DFT (r2SCAN) run on oxygen interstitial defect in a-In-Ga-O, In/Ga = 1/1, site that forms a peroxide in charge state 0, with one O bonded to Ga at 2.00 Å and In at 2.16 Å and the other to In at 2.22, 2.34 and 2.53 Å, E_F at the CBM, relative to ½O2 (remark: a learned potential made the glass; not checked against measurements, and a related check on crystals missed; one site in one model) finished: energy of formation for charge state 0 = 0.76 eV, energy of formation for charge state -2 = -0.57 eV
HSE06 on r2SCAN+rVV10 geometries run on oxygen-deficient Mg-doped rutile TiO2 (1 Ti-site Mg and 1 O vacancy in 8 f.u.), most stable candidate in the search, +2% biaxially strained (110) layer with P1 symmetry (remark: not checked against measurements; for one orientation of the dopants) finished: calculated band-gap energy = 3.81 eV
hybrid DFT (HSE06) run on 4H-SiC, point defect S_Si, ground-state configuration in each charge state (remark: the same atoms are lower as another defect; not checked against measurements) finished: ε(+2/+1) − E_VBM at ΔV/V = -1.5% (hydrostatic) = 2.155 eV, ε(+2/+1) − E_VBM at ΔV/V = +1.5% (hydrostatic) = 1.941 eV, Fermi level above E_V at which the stable charge state changes between +2 and +1, with +2% biaxial strain in the (001) plane = 1.597 eV, defect level E(+2/+1) − E_v in the most stable orientation, uniaxially stressed along [100] to -1% strain = 1.984 eV, defect level E(+2/+1) − E_v in the most stable orientation, uniaxially stressed along [100] to +1% strain = 1.906 eV
DFT (r2SCAN) run on hexagonal BaTiS3 [P63/mmc], r2SCAN structure (remark: its Fermi surface is small, so slight doping could change this greatly; it has a gap, or nearly one, in some functional, so may be no metal) finished: specific Sharvin conductance, (0001) plane = 0.0191 ×10¹⁵ S/m², specific Sharvin conductance, (10-10) plane = 0.0178 ×10¹⁵ S/m², specific Sharvin conductance, (11-20) plane = 0.0180 ×10¹⁵ S/m², specific Sharvin conductance, (10-11) plane = 0.0177 ×10¹⁵ S/m²
transition-state theory with Eckart tunneling on ωB97M-V//ωB97X-D3(BJ) run on gas-phase abstraction Ir(acac)(CO)2 + Cl → Ir(CH3C(O)CHC(CH2)O)(CO)2 + HCl, acac: acetylacetonate (remark: not checked against measurements; the pair may be trapped as a complex) finished: decadic logarithm of the reaction rate constant in cm³ per molecule per second at 100 °C in the high-pressure limit = -11.4, decadic logarithm of the reaction rate constant in cm³ per molecule per second at 200 °C in the high-pressure limit = -11.4, decadic logarithm of the reaction rate constant in cm³ per molecule per second at 300 °C in the high-pressure limit = -11.4, decadic logarithm of the reaction rate constant in cm³ per molecule per second at 400 °C in the high-pressure limit = -11.4
PBEsol on HSE06 geometries run on beta-Si3N4, point defect V_N, charge 0, spin 1/2, on the N site with 3 Si at a mean 1.73 Å, about Cs symmetry, nucleus: Si with 3 N at 1.76 to 1.80 Å, 3.02 Å from the atom with the most spin finished: atomic spin population (Voronoi partitioning) = 0.105 electrons
r2SCAN+rVV10 run on α-cristobalite SiO2(101) surface with 4.9 single silanols/nm², etch step (*O)2TiF2 + HF(g) + H2O(g) → (*O)TiF3 + *OH + H2O(g) (HF breaking the Ti-O back bond, with H2O as the proton's relay; once the site has reacted with 1 HF; Ti in place of the reacting Si atom; the site also has a dative bond to *OH), simulation cell of 1.63 nm² finished: calculated E_gap (thin slab, incl. surface states, before reaction) = 4.55 eV, calculated electronic band gap of the thin slab model at the end of the step, including surface states, with any evolved gas removed = 3.73 eV
ωB97M-V//ωB97X-D3(BJ) run on gas-phase dissociation NbEtF4⁺ → NbF4⁺ + C2H5 (remark: not checked against measurements) finished: ΔE_diss(0 K) = 1.08 eV
HSE06 ΔSCF on r2SCAN geometries run on amorphous indium gallium zinc oxide with an atomic ratio of In:Ga:Zn = 5:1:3, O atom (of a hydroxyl; neighbours Zn at 2.04 Å (which has 4 O), Zn at 2.11 Å (4 O), In at 2.30 Å (5 O); H at 0.991 Å; 0.99 Å from the defect) at an O vacancy holding two H (charge +2; as one H on metal and a hydroxyl; the missing O was bonded to 2 In and 1 Zn; nearest metals In at 2.0 Å, In at 2.1 Å, Zn at 2.3 Å, In at 3.2 Å and Zn at 3.3 Å) (remark: a learned potential made the glass; without the cell's charged background, about 0.2 eV higher per unit of positive charge) finished: O 1s BE shift vs. mean O BE of the defect-free film = 1.47 eV
DFT (r2SCAN) run on single In impurity atom in a borosilicate glass of composition four B to 15 Si, charge state +1, averaged over cells (remark: the glass is a bond-switching model) finished: QTAIM charge of In at the start of migration = 0.93 e, total magnetic moment in the initial state of migration = 0 μB, first-neighbor distance of In at the starting point of the migration path = 2.70 Å, distortion energy of the amorphous matrix in the initial state of migration = 0.26 eV
r2SCAN on r2SCAN+rVV10 geometries run on (2×2)-O/Ru(0001) (0.25 ML, hcp hollow), Cl atom (bonded to Si) of intact adsorbed SiCl2, at a coverage of 0.99/nm² (remark: a bond of the surface opens) finished: Cl Bader charge (ground state) = -0.74 e, Bader charge of Cl with the core hole (hole charge included) = -0.04 e, increase in the adsorbate's Bader electron population with the core hole (an overestimate of the charge transfer) = 0.65
r2SCAN-D4//ωB97X-D3(BJ) run on gaseous Co(NO), name: nitrosylcobalt (remark: not checked against measurements; a ground state's spin is unsure; lacks the spin-orbit correction) finished: adiabatic electron affinity = 1.31 eV
PBE0-D3(BJ) run on gaseous WO2Br finished: central W to ligand Br bond distance = 2.405 Å, central W to ligand O bond distance = 1.692 Å, intrinsic atomic orbital (IAO) charge on the central W = 1.46 e, Bader charge on the central W = 2.27 e
RPBE on r2SCAN+rVV10 geometries run on MFM capacitor at 0 V (ferroelectric: tetragonal P4mm BaTiO3 (001), both electrodes: Ir (001)), 16 cation planes thick, ending in TiO2 below and BaO above, fcc Ir strained to fit the film, abrupt single-domain model, at the top electrode (remark: the same calculation in r2SCAN+rVV10 missed its lab check; carriers spilled into the film in r2SCAN+rVV10, so barriers and fields reflect a pinned band edge, not the interface; includes any change in the interface's bonding) finished: change in electron barrier height on polarisation reversal (pointing away from the electrode minus towards it) = -0.90 eV
rev-vdW-DF2 run on IrCl(CO) adsorbed on the Ir(111) surface finished: shortest bond from adsorbate Ir to surface Ir = 2.50 Å, smallest bond length between C of the adsorbate and Ir of the surface = 2.02 Å, smallest bond length between Cl of the adsorbate and Ir of the surface = 2.59 Å, intra-adsorbate Ir–C bond length = 2.00 Å, intra-adsorbate C–O bond length = 1.18 Å, intra-adsorbate Ir–Cl bond length = 2.30 Å
r2SCAN on HSE06 geometries run on Si-I, Fe_i-Al_Si associate, charge +1, spin 2, about Cs symmetry, nucleus: Si with 4 Si at 2.36 to 2.40 Å and 1 Fe at 2.90 Å, 2.9 Å from the atom with the most spin, mean of 2 alike finished: atomic spin population (Voronoi partitioning) = 0.002 electrons